Relaxed structures from a DFT study of these cases:
- an O vacancy with added H near the interface of SiO2 on Si(001)
- an O vacancy near the interface of SiO2 on Si(001)

They can include metastable forms and reference structures, such as a clean host or a free molecule. Learned potentials proposed many of the starting structures, and made any amorphous part.

A periodic cell (H7O85Si166, net moment 1 μB), relaxed in r2SCAN:
258
Lattice="12.1738 0 0 0 12.1738 0 -0.3008 0.1299 29.8115" pbc="T T T"
O 0.963 8.336 0.002
O 5.967 6.091 0.093
Si 9.357 11.257 0.122
O 3.807 1.403 0.212
Si 2.459 8.959 0.402
Si 2.258 0.931 0.541
O 10.408 10.089 0.486
Si 4.478 5.567 0.626
Si 11.728 7.686 0.637
Si 7.109 10.582 0.629
Si 5.288 1.934 0.69
Si 11.901 3.924 0.728
Si 7.455 6.638 0.661
Si 9.553 3.295 0.889
O 9.88 0.308 1.027
Si 2.317 10.993 1.682
Si 3.511 7.351 1.822
Si 6.106 0.096 1.923
Si 1.109 2.449 1.943
Si 7.195 8.605 1.931
Si 10.902 9.439 1.931
Si 8.407 4.984 2.026
Si 12.096 5.879 1.988
Si 4.817 3.753 2.059
Si 9.655 1.41 2.221
Si 4.164 11.579 3.147
Si 5.315 8.027 3.239
Si 0.504 10.438 3.165
Si 2.911 3.161 3.307
Si 1.756 6.66 3.261
Si 9.028 9.111 3.335
Si 7.794 0.71 3.434
Si 11.574 1.807 3.45
Si 6.634 4.307 3.405
Si 10.235 5.575 3.386
Si 1.109 8.571 4.544
Si 3.531 1.242 4.559
Si 5.981 6.201 4.642
Si 4.737 9.822 4.628
Si 10.863 3.701 4.696
Si 2.354 4.936 4.721
Si 8.427 10.983 4.671
Si 12.11 12.133 4.724
Si 7.19 2.505 4.786
Si 9.637 7.362 4.764
Si 1.763 0.636 6.018
Si 5.314 1.86 6.019
Si 0.507 4.332 6.048
Si 4.187 5.555 6.038
Si 11.505 7.998 6.023
Si 2.91 9.184 5.974
Si 6.575 10.392 6.011
Si 9.048 3.098 6.079
Si 7.784 6.761 6.066
Si 10.242 11.586 6.05
Si 5.96 0.044 7.378
Si 9.643 1.257 7.405
Si 1.125 2.481 7.371
Si 4.758 3.703 7.38
Si 8.41 4.926 7.417
Si 12.082 6.162 7.394
Si 3.541 7.38 7.376
Si 7.185 8.588 7.414
Si 10.86 9.787 7.423
Si 2.337 10.995 7.385
Si 7.787 0.666 8.738
Si 11.473 1.888 8.745
Si 2.939 3.11 8.743
Si 6.578 4.297 8.759
Si 10.249 5.552 8.752
Si 1.731 6.754 8.754
Si 5.357 7.974 8.762
Si 9.021 9.183 8.778
Si 0.509 10.429 8.765
Si 4.146 11.608 8.755
Si -0.093 0.093 10.127
Si 3.544 1.286 10.104
Si 7.187 2.481 10.125
Si 10.872 3.72 10.111
Si 2.343 4.924 10.12
Si 5.947 6.124 10.117
Si 9.611 7.339 10.134
Si 1.101 8.58 10.098
Si 4.757 9.799 10.12
Si 8.413 11.039 10.113
Si 1.727 0.716 11.492
Si 5.351 1.889 11.492
Si 9.027 3.118 11.452
Si 0.538 4.3 11.488
Si 4.143 5.523 11.521
Si 7.766 6.725 11.482
Si 11.452 7.96 11.46
Si 2.921 9.173 11.453
Si 6.58 10.438 11.465
Si 10.24 11.679 11.47
Si -0.076 6.127 12.814
Si 7.148 8.586 12.784
Si 10.81 9.808 12.766
Si 2.326 11.019 12.763
Si 5.988 0.084 12.855
Si 9.675 1.356 12.854
Si 1.161 2.521 12.937
Si 4.73 3.685 12.902
Si 8.353 4.882 12.853
Si 3.506 7.369 12.851
Si 10.244 5.522 14.099
Si 8.96 9.228 14.105
Si 0.484 10.405 14.067
Si 7.841 0.765 14.188
Si 1.706 6.726 14.25
Si 5.338 8.017 14.172
Si 4.122 11.605 14.15
Si 11.484 1.96 14.285
Si 6.537 4.26 14.28
Si 2.971 3.097 14.388
Si 9.677 7.4 15.372
Si 5.946 6.2 15.495
Si 1.081 8.621 15.481
Si 8.389 11.073 15.469
Si -0.123 12.173 15.478
Si 4.754 9.827 15.566
Si 3.579 1.152 15.659
Si 7.162 2.437 15.741
Si 10.956 3.85 15.719
Si 2.366 4.992 15.739
H 11.694 5.325 15.921
Si 7.916 6.638 16.651
Si 1.77 0.149 16.837
Si 11.313 8.359 16.758
Si 2.815 9.401 16.843
Si 6.44 10.962 16.778
Si 10.309 11.317 16.799
Si 8.871 3.631 16.91
Si 5.555 1.08 17.002
Si 4.278 5.611 17.029
O 8.239 5.12 17.177
Si 0.634 4.452 17.259
O 10.762 9.807 17.286
O 2.304 10.863 17.371
H 4.753 4.377 17.727
O 7.842 7.702 17.883
H 10.069 12.141 18.011
O 11.635 7.529 18.115
O 1.248 0.864 18.203
O 3.05 8.442 18.169
O 6.873 10.219 18.19
O 9.18 3.106 18.429
O 1.305 3.468 18.411
Si 11.828 6.036 18.703
Si 4.145 7.333 18.661
Si 7.02 8.729 18.812
O 10.34 5.452 19.003
O 5.531 8.121 18.961
Si 4.707 1.288 19.241
Si 1.672 2.093 19.152
O 3.275 2.063 19.371
Si 9.671 4.114 19.613
O 4.496 11.948 19.831
O 0.468 6.18 20.093
O 3.738 6.736 20.142
O 5.721 2.111 20.2
O 7.826 8.843 20.201
O 10.803 3.348 20.44
O 0.841 1.922 20.532
O 8.429 4.596 20.496
H 2.231 11.012 20.524
O 6.088 5.707 20.783
H 2.418 7.887 21.017
Si 3.554 11.352 21.04
O 8.079 1.52 21.127
O 8.696 11.163 21.143
O 10.633 0.83 21.184
Si 11.569 2.163 21.206
Si 4.725 6.339 21.39
Si 6.609 2.033 21.547
Si 7.275 4.92 21.549
Si 8.137 9.698 21.538
Si 0.546 6.857 21.56
O 1.684 7.998 21.631
Si 9.14 0.436 21.685
O 4.243 10.038 21.681
O 11.325 7.559 21.979
O 3.425 0.308 22.195
O 6.723 3.525 22.163
O 5.098 7.659 22.232
O 4.014 5.213 22.301
O 6.759 9.78 22.368
O 9.255 9.021 22.461
O 0.817 5.634 22.591
Si 5.266 9.22 22.613
O 5.921 1.062 22.658
O 11.777 2.663 22.728
O 7.768 5.855 22.777
Si 4.386 1.112 23.209
O 3.93 2.656 23.155
O 9.954 4.561 23.19
Si 10.437 8.195 23.157
O 9.037 0.512 23.3
Si 3.891 4.205 23.564
Si 11 3.522 23.853
Si 8.959 5.654 23.855
Si 1.1 5.296 24.136
O 9.766 7.032 24.074
O 11.336 9.111 24.157
O 4.984 9.41 24.205
O 2.464 4.461 24.265
O 11.324 0.246 24.442
Si 9.874 0.937 24.605
O 4.281 0.443 24.688
O -0.092 4.354 24.72
O 5.054 4.5 24.66
O 10.111 2.528 24.761
O 1.728 11.991 24.942
O 1.197 6.665 24.975
O 4.801 7.037 25.142
O 8.406 5.124 25.269
Si 5.44 8.487 25.462
O 7.068 8.474 25.597
Si 0.248 12.142 25.58
Si 4.949 5.596 25.849
Si 11.202 9.35 25.766
Si 3.111 12.268 25.754
O 9.111 0.453 25.92
O 9.606 9.409 26.023
O -0.22 10.72 26.243
Si 1.139 7.36 26.432
O 2.275 8.512 26.492
O 0.332 1.291 26.555
O 11.876 8.107 26.577
Si 8.101 9.257 26.581
O 2.926 1.382 26.73
Si 7.756 5.067 26.74
O 6.282 5.725 26.744
O 3.324 10.994 26.72
O 3.683 5.209 26.754
O 7.487 10.746 26.782
O 4.83 8.96 26.891
O 7.471 3.539 27.17
Si 8.293 12.09 27.181
Si 3.331 9.47 27.252
Si 1.567 1.91 27.451
O 1.386 6.188 27.544
O 1.75 3.531 27.614
O 7.27 1.023 27.747
Si 2.476 4.991 27.794
O 8.728 5.866 27.768
O 8.211 8.478 27.991
Si 7.283 2.506 28.391
O 9.324 11.726 28.37
Si 8.742 7.158 28.781
O 3.013 9.385 28.84
O 1.27 1.198 28.879
H -0.17 4.302 29.132
O 5.886 2.608 29.225
H 6.03 10.498 29.191
O 8.552 2.79 29.347
O 3.15 5.17 29.261
O 10.269 7.421 29.325

A periodic cell (H7O85Si166, charge -1), relaxed in r2SCAN:
258
Lattice="12.1738 0 0 0 12.1738 0 -0.3008 0.1299 29.8115" pbc="T T T"
O 0.96 8.318 0
O 5.964 6.062 0.102
Si 9.359 11.258 0.089
O 3.815 1.377 0.212
Si 2.456 8.945 0.385
Si 2.261 0.92 0.536
O 10.418 10.101 0.468
Si 4.466 5.555 0.625
Si 11.717 7.68 0.63
Si 7.116 10.56 0.617
Si 5.292 1.915 0.698
Si 11.908 3.905 0.733
Si 7.453 6.604 0.674
Si 9.56 3.281 0.898
O 9.867 0.309 1.002
Si 2.321 10.974 1.672
Si 3.514 7.34 1.82
Si 6.115 0.069 1.922
Si 7.201 8.582 1.927
Si 10.901 9.438 1.915
Si 1.113 2.425 1.95
Si 8.407 4.956 2.04
Si 12.093 5.867 1.981
Si 4.809 3.733 2.059
Si 9.658 1.388 2.22
Si 4.172 11.547 3.144
Si 5.323 8 3.24
Si 0.514 10.407 3.161
Si 2.917 3.129 3.317
Si 1.761 6.633 3.257
Si 9.037 9.084 3.327
Si 7.803 0.676 3.436
Si 11.581 1.767 3.45
Si 6.632 4.271 3.408
Si 10.244 5.542 3.391
Si 1.119 8.537 4.545
Si 3.543 1.206 4.565
Si 5.987 6.166 4.644
Si 4.747 9.791 4.632
Si 10.874 3.663 4.697
Si 2.36 4.906 4.724
Si 8.437 10.947 4.673
Si 12.124 12.095 4.726
Si 7.197 2.468 4.789
Si 9.648 7.332 4.761
Si 1.779 0.591 6.025
Si 5.328 1.816 6.028
Si 4.197 5.512 6.046
Si 11.518 7.953 6.024
Si 2.925 9.139 5.979
Si 6.59 10.352 6.017
Si 9.06 3.054 6.081
Si 0.519 4.286 6.054
Si 7.797 6.719 6.063
Si 10.258 11.539 6.051
Si 9.663 1.209 7.404
Si 1.142 2.433 7.38
Si 4.77 3.656 7.391
Si 8.424 4.883 7.417
Si 12.094 6.114 7.399
Si 3.56 7.334 7.388
Si 7.199 8.541 7.416
Si 10.874 9.737 7.425
Si 2.355 10.947 7.392
Si 5.98 12.175 7.388
Si 7.818 0.613 8.744
Si 11.489 1.832 8.754
Si 2.956 3.049 8.759
Si 6.598 4.247 8.766
Si 10.263 5.497 8.759
Si 1.747 6.697 8.76
Si 5.383 7.918 8.777
Si 9.038 9.122 8.78
Si 0.526 10.371 8.766
Si 4.17 11.55 8.764
Si 3.561 1.216 10.121
Si 7.225 2.43 10.127
Si 10.889 3.665 10.119
Si 2.363 4.867 10.131
Si 5.983 6.069 10.138
Si 9.628 7.281 10.145
Si 1.117 8.523 10.101
Si 4.785 9.742 10.135
Si 8.433 10.972 10.114
Si -0.081 12.2 10.132
Si 1.737 0.626 11.506
Si 5.396 1.811 11.48
Si 9.054 3.068 11.479
Si 0.555 4.24 11.496
Si 4.17 5.464 11.528
Si 7.806 6.655 11.522
Si 11.472 7.897 11.466
Si 2.941 9.112 11.452
Si 6.617 10.364 11.485
Si 10.256 11.594 11.476
Si 9.678 1.266 12.844
Si -0.043 6.074 12.823
Si 7.193 8.52 12.823
Si 10.823 9.729 12.787
Si 2.318 10.922 12.794
Si 1.164 2.439 12.926
Si 4.798 3.612 12.873
Si 8.432 4.832 12.922
Si 3.534 7.32 12.854
Si 6.016 12.185 12.866
Si 0.487 10.263 14.121
Si 4.139 11.519 14.141
Si 7.862 0.691 14.216
Si 10.336 5.479 14.187
Si 1.744 6.673 14.247
Si 5.358 7.963 14.184
Si 9.007 9.135 14.165
Si 11.476 1.847 14.266
Si 3.03 2.993 14.307
Si 6.574 4.201 14.298
Si 5.967 6.149 15.502
Si 9.761 7.344 15.484
Si 8.418 11 15.504
Si -0.135 12.071 15.464
Si 3.59 1.076 15.621
Si 10.911 3.702 15.648
Si 2.463 4.873 15.618
Si 1.018 8.472 15.585
Si 4.749 9.763 15.585
Si 7.165 2.368 15.769
Si 7.934 6.59 16.672
Si 1.762 0.107 16.797
Si 2.776 9.347 16.838
Si 6.442 10.911 16.785
Si 10.345 11.214 16.849
Si 8.888 3.563 16.916
Si 5.535 1.039 16.997
Si 0.611 4.419 16.955
Si 4.274 5.559 17.009
O 8.225 5.046 17.141
Si 11.33 8.176 17.072
O 10.847 9.743 17.339
H 0.294 5.793 17.41
O 2.285 10.826 17.354
H 4.76 4.341 17.724
O 7.804 7.629 17.919
H 10.108 12.082 18.032
O 1.246 0.891 18.125
O 2.993 8.405 18.177
O 6.886 10.174 18.189
O 1.019 3.508 18.262
O 9.283 3.159 18.45
Si 4.098 7.295 18.633
O 10.432 5.55 18.84
Si 6.986 8.681 18.825
O 5.476 8.102 18.858
Si 1.571 2.192 19.019
Si 4.588 1.392 19.184
O 3.188 2.255 19.196
Si 11.066 7.061 19.179
Si 9.753 4.282 19.55
O 10.145 8.117 19.821
O 4.295 12.071 19.785
O 0.268 6.652 20.041
O 3.74 6.718 20.128
O 5.595 2.182 20.18
O 7.585 8.84 20.295
O 0.79 2.002 20.425
O 8.49 4.748 20.431
O 10.829 3.532 20.471
H 2.164 10.979 20.622
O 6.127 5.787 20.759
O 10.563 0.944 21.047
O 7.966 1.443 21.021
H 2.428 8.08 20.993
Si 11.528 2.255 21.129
O 8.755 11.135 21.13
Si 3.486 11.422 21.057
Si 4.761 6.409 21.37
Si 6.556 2.069 21.477
Si 7.326 4.989 21.493
Si 8.144 9.688 21.545
Si 9.113 0.457 21.599
Si 0.588 7.02 21.578
O 1.798 8.09 21.719
O 4.308 10.181 21.686
O 6.784 3.561 22.055
O 3.347 0.398 22.194
O 5.114 7.762 22.172
O 4.103 5.279 22.316
O 11.472 7.632 22.296
O 0.933 5.675 22.461
O 9.218 9.001 22.511
O 6.803 9.88 22.454
O 5.863 1.143 22.628
Si 5.304 9.311 22.606
O 11.752 2.648 22.684
O 7.776 5.875 22.778
O 9.061 0.612 23.219
Si 4.337 1.182 23.196
O 3.886 2.728 23.173
O 9.966 4.606 23.191
Si 10.404 8.258 23.274
Si 3.924 4.28 23.568
Si 11.017 3.546 23.809
Si 8.959 5.683 23.865
Si 1.122 5.375 24.033
O 9.72 7.07 24.167
O 4.973 9.438 24.203
O 2.516 4.611 24.274
O 11.214 9.252 24.277
O 11.295 0.243 24.469
Si 9.861 0.977 24.564
O -0.035 4.385 24.614
O 4.242 0.483 24.667
O 5.093 4.513 24.677
O 10.149 2.559 24.756
O 1.115 6.74 24.902
O 1.692 12 24.971
O 4.809 7.053 25.131
O 8.395 5.099 25.261
Si 5.436 8.51 25.447
O 7.064 8.502 25.613
Si 0.216 12.174 25.616
Si 3.092 0.114 25.747
O 9.043 0.476 25.854
Si 4.974 5.62 25.852
Si 11.168 9.417 25.882
O 9.59 9.438 26.217
Si 1.128 7.393 26.377
O 2.277 8.536 26.436
O -0.249 10.789 26.353
O 0.316 1.345 26.56
O 11.888 8.155 26.622
Si 8.051 9.274 26.648
O 2.916 1.398 26.732
Si 7.763 5.087 26.735
O 6.302 5.772 26.75
O 3.331 11.014 26.712
O 3.726 5.218 26.775
O 7.442 10.77 26.814
O 4.822 8.969 26.883
O 7.457 3.572 27.196
Si 3.322 9.482 27.224
Si 8.277 12.115 27.152
Si 1.563 1.938 27.45
O 1.403 6.206 27.472
O 1.755 3.556 27.61
O 7.266 1.049 27.739
Si 2.483 5.016 27.771
O 8.746 5.89 27.75
O 8.102 8.475 28.057
O 9.32 11.752 28.339
Si 7.282 2.522 28.399
Si 8.719 7.157 28.792
O 2.99 9.375 28.812
O 1.271 1.22 28.879
H -0.164 4.269 29.135
O 5.891 2.607 29.244
H 6.015 10.475 29.194
O 3.122 5.198 29.258
O 10.249 7.439 29.32
O 8.558 2.789 29.351

A periodic cell (H7O85Si166, charge +1), relaxed in r2SCAN:
258
Lattice="12.1738 0 0 0 12.1738 0 -0.3008 0.1299 29.8115" pbc="T T T"
O 0.969 8.329 0.002
O 5.973 6.079 0.097
Si 9.359 11.247 0.12
O 3.81 1.393 0.213
Si 2.463 8.953 0.404
Si 2.26 0.924 0.539
O 10.409 10.078 0.482
Si 4.486 5.557 0.63
Si 11.732 7.677 0.632
Si 7.111 10.571 0.626
Si 5.291 1.925 0.688
Si 11.904 3.912 0.726
Si 7.463 6.625 0.66
Si 9.557 3.283 0.887
O 9.884 0.294 1.031
Si 2.318 10.985 1.682
Si 3.515 7.342 1.822
Si 6.108 0.085 1.921
Si 1.11 2.438 1.943
Si 7.199 8.594 1.927
Si 10.904 9.428 1.926
Si 8.411 4.97 2.027
Si 12.099 5.869 1.984
Si 4.821 3.741 2.062
Si 9.657 1.399 2.22
Si 4.166 11.568 3.144
Si 5.32 8.017 3.236
Si 0.505 10.427 3.163
Si 2.913 3.15 3.306
Si 1.759 6.649 3.258
Si 9.031 9.1 3.331
Si 7.795 0.698 3.432
Si 11.575 1.795 3.449
Si 6.638 4.294 3.404
Si 10.24 5.563 3.383
Si 1.113 8.559 4.54
Si 3.533 1.23 4.556
Si 5.982 6.188 4.637
Si 4.74 9.811 4.625
Si 10.865 3.689 4.692
Si 2.354 4.925 4.719
Si 8.428 10.97 4.668
Si 12.11 12.12 4.722
Si 7.191 2.492 4.785
Si 9.639 7.35 4.759
Si 1.765 0.623 6.013
Si 5.314 1.847 6.015
Si 0.508 4.319 6.045
Si 4.188 5.542 6.033
Si 11.507 7.985 6.017
Si 2.914 9.169 5.97
Si 6.578 10.38 6.009
Si 10.242 11.572 6.048
Si 9.049 3.085 6.076
Si 7.785 6.745 6.058
Si 5.961 0.033 7.375
Si 9.643 1.244 7.401
Si 1.125 2.467 7.366
Si 4.757 3.69 7.375
Si 8.409 4.912 7.412
Si 12.081 6.149 7.388
Si 3.546 7.365 7.373
Si 7.184 8.57 7.406
Si 10.86 9.771 7.418
Si 2.339 10.982 7.378
Si 7.788 0.656 8.735
Si 11.472 1.873 8.741
Si 2.938 3.096 8.736
Si 10.248 5.538 8.746
Si 1.73 6.741 8.746
Si 4.148 11.592 8.749
Si 6.576 4.284 8.755
Si 5.362 7.956 8.763
Si 9.019 9.16 8.767
Si 0.511 10.416 8.756
Si -0.096 0.076 10.121
Si 3.541 1.27 10.095
Si 7.185 2.472 10.123
Si 10.87 3.707 10.103
Si 2.344 4.912 10.11
Si 5.953 6.105 10.122
Si 9.61 7.32 10.133
Si 1.102 8.569 10.086
Si 4.758 9.782 10.115
Si 8.402 11.012 10.093
Si 11.455 7.95 11.447
Si 2.919 9.162 11.443
Si 10.229 11.636 11.444
Si 1.726 0.697 11.485
Si 5.347 1.87 11.483
Si 9.028 3.11 11.451
Si 0.538 4.287 11.475
Si 4.138 5.512 11.517
Si 7.772 6.706 11.496
Si 6.58 10.418 11.46
Si 5.973 0.062 12.846
Si 9.631 1.302 12.809
Si -0.052 6.125 12.795
Si 3.515 7.366 12.844
Si 7.149 8.572 12.789
Si 10.803 9.783 12.763
Si 2.319 11.001 12.759
Si 1.154 2.51 12.921
Si 4.729 3.672 12.889
Si 8.373 4.865 12.883
Si 10.288 5.563 14.113
Si 8.959 9.211 14.112
Si 0.475 10.384 14.059
Si 4.113 11.579 14.146
Si 7.814 0.745 14.184
Si 11.46 1.857 14.21
Si 1.71 6.75 14.24
Si 5.335 8.014 14.176
Si 6.526 4.244 14.284
Si 2.972 3.06 14.376
Si 9.669 7.4 15.418
Si 10.63 3.676 15.464
Si 5.961 6.198 15.487
Si 1.073 8.625 15.499
Si 8.37 11.06 15.464
Si -0.147 12.135 15.476
Si 4.741 9.812 15.579
Si 3.558 1.119 15.653
Si 7.065 2.39 15.743
Si 2.466 5.016 15.684
H 11.795 4.01 16.555
Si 7.909 6.608 16.679
Si 1.746 0.148 16.828
Si 11.298 8.393 16.778
Si 6.434 10.934 16.784
Si 10.272 11.331 16.802
Si 8.741 3.555 16.914
Si 2.801 9.409 16.865
Si 5.511 1.03 17.011
Si 4.323 5.637 17.051
O 8.212 5.079 17.193
O 10.737 9.831 17.306
Si 0.924 4.658 17.399
O 2.278 10.871 17.391
H 4.753 4.383 17.741
O 7.823 7.653 17.922
H 10.039 12.176 18.001
O 1.223 0.919 18.165
O 11.621 7.582 18.151
O 3.032 8.443 18.187
O 6.904 10.197 18.188
O 9.202 3.068 18.403
O 1.329 3.499 18.443
Si 4.143 7.356 18.69
Si 11.852 6.121 18.767
Si 7.027 8.718 18.837
O 10.425 5.38 18.901
O 5.521 8.152 18.985
Si 1.683 2.088 19.166
Si 4.708 1.26 19.254
O 3.28 2.054 19.368
Si 9.696 4.094 19.576
O 4.48 11.925 19.839
O 5.731 2.087 20.193
O 0.459 6.238 20.157
O 3.739 6.735 20.157
O 7.843 8.829 20.218
O 10.81 3.337 20.427
O 8.463 4.642 20.432
O 0.846 1.929 20.532
H 2.208 11.033 20.553
O 6.103 5.713 20.763
O 8.093 1.502 21.11
H 2.438 7.923 21.107
O 8.721 11.149 21.138
Si 3.541 11.346 21.064
O 10.648 0.823 21.18
Si 11.571 2.16 21.215
Si 4.746 6.337 21.397
Si 6.63 2.028 21.539
Si 7.31 4.934 21.51
Si 0.546 6.906 21.636
Si 8.135 9.701 21.553
Si 9.154 0.424 21.684
O 1.689 8.04 21.7
O 4.208 10.018 21.695
O 11.315 7.601 22.01
O 6.771 3.531 22.114
O 3.446 0.317 22.204
O 5.122 7.66 22.229
O 4.038 5.21 22.305
O 6.736 9.818 22.341
O 9.222 9.024 22.509
O 0.809 5.659 22.628
Si 5.261 9.224 22.618
O 5.94 1.079 22.664
O 11.782 2.67 22.727
O 7.802 5.862 22.741
Si 4.405 1.121 23.222
O 3.945 2.663 23.155
O 9.967 4.564 23.197
Si 10.42 8.213 23.201
O 9.048 0.507 23.295
Si 3.903 4.208 23.575
Si 11.004 3.519 23.865
Si 8.962 5.653 23.856
O 9.766 7.028 24.099
Si 1.103 5.295 24.168
O 11.329 9.124 24.189
O 4.994 9.41 24.209
O 2.471 4.465 24.263
O 11.332 0.243 24.446
Si 9.879 0.928 24.608
O 4.292 0.449 24.696
O -0.084 4.339 24.736
O 5.061 4.502 24.672
O 10.11 2.52 24.759
O 1.195 6.659 25.011
O 1.737 11.991 24.95
O 4.809 7.038 25.14
O 8.377 5.117 25.252
Si 5.448 8.486 25.469
O 7.076 8.473 25.601
Si 0.256 12.146 25.589
Si 11.205 9.361 25.8
Si 3.12 12.271 25.763
O 9.109 0.441 25.916
Si 4.95 5.601 25.859
O 9.609 9.414 26.052
O -0.215 10.733 26.265
Si 1.142 7.366 26.463
O 2.28 8.517 26.503
O 0.337 1.302 26.553
O 11.881 8.117 26.604
Si 8.099 9.257 26.596
O 2.932 1.387 26.735
Si 7.752 5.067 26.737
O 3.338 10.997 26.727
O 3.675 5.222 26.754
O 6.279 5.729 26.758
O 7.48 10.743 26.79
O 4.837 8.958 26.896
O 7.471 3.54 27.171
Si 8.291 12.087 27.182
Si 3.34 9.473 27.26
Si 1.571 1.915 27.453
O 1.751 3.536 27.614
O 1.39 6.196 27.576
O 7.27 1.024 27.743
Si 2.478 4.993 27.804
O 8.736 5.869 27.75
O 8.202 8.475 28.006
Si 7.284 2.505 28.39
O 9.324 11.724 28.37
Si 8.747 7.149 28.779
O 3.024 9.386 28.848
O 1.272 1.199 28.879
H -0.165 4.287 29.131
O 5.889 2.604 29.227
H 6.03 10.487 29.19
O 8.555 2.783 29.345
O 3.161 5.155 29.267
O 10.274 7.412 29.321
